When a surface O atom (bonded to H and Si, and to Al of the adsorbate; level with the adsorbate-free surface's top heavy atom) beside the adsorbed product of the step O-AlCl2* + NH3 → O-AlCl(NH2)* + HCl (earlier: AlCl3 monomer binds at O-H and loses Cl as HCl) on α-cristobalite SiO2(101) surface with 4.9 single silanol groups per nm² (at a coverage of 0.61/nm²) is calculated with r²SCAN on r²SCAN+rVV10 geometries (remark: the product may have lower forms), the Bader charge of O (ground state) is -1.51 e and the Bader charge of O (with the core hole, counting its charge) is -0.92 e.